DFT results

formula  space group  system  theory  N(E) within ~0.2 eV of EF [states/eV per atom]  strain energy Es [meV atom⁻¹]  uniaxial normal stress (compression negative) [GPa]
orthorhombic TiMoAs2  #26  +2% uniaxial strain along [001]  SOGGA  0.445  3.503  3.462